First-principles data

The 36 In atoms in amorphous In-Ga oxide (In:Ga = 1:1) (defect-free, quenched sample 5) was studied in r²SCAN (remark: such values missed their lab check, which had only other elements; a learned potential made the glass), where its all-site mean magnitude of C_Q (e²qQ/h) for ¹¹⁵In equals 193 MHz, its mean absolute ¹¹⁵In C_Q of the 20 InO5 sites equals 193 MHz and its mean absolute ¹¹⁵In C_Q of the 15 InO6 sites equals 191 MHz.
The 28 In atoms in amorphous In-Ga-Zn-O (In:Ga:Zn = 2:1:2) (quenched sample no. 5, free of defects) was studied in r²SCAN (remark: such values missed their lab check, which had only other elements; a learned potential made the glass), where its all-site mean magnitude of C_Q (e²qQ/h) for ¹¹⁵In equals 191 MHz, its mean absolute ¹¹⁵In C_Q of the 17 InO5 sites equals 212 MHz and its mean absolute ¹¹⁵In C_Q of the 9 InO6 sites equals 165 MHz.
Within r²SCAN, the 54 In atoms in amorphous In-Ga oxide (In:Ga = 3:1) (defect-free, quenched sample 8) (remark: such values missed their lab check, which had only other elements; a learned potential made the glass) is found to have an all-site mean magnitude of C_Q (e²qQ/h) for ¹¹⁵In of 191 MHz, a mean absolute ¹¹⁵In C_Q of the 18 InO5 sites of 207 MHz and a mean absolute ¹¹⁵In C_Q of the 33 InO6 sites of 183 MHz.